Compound	Space group	Case	Method	Distance from Si to its nearest atom (at the core) [Å]	Löwdin charge of Si (at the core) [e]	Distance of its best site from the core's centre [Å]	Excess Voronoi volume of its best site in the clean core [%]
cubic silver	Fm-3m	substitutional Si (Ag site) at the 1/2⟨110⟩ dislocation of edge character, dislocation with b = 1/2⟨110⟩ lying along ⟨112⟩ in the (111) slip plane, defect–image distance 9.9 Å along the line	DFT-PBEsol	2.64	-0.98	6.4	-2.0